Within AM05, gold at the palladium position (Au_Pd) in LuPdAs (space group P31m) (1 out of 9) (remark: doubtful: it includes the strain energy of another functional's geometry) is found to have a ΔE_sub of 1.07 eV.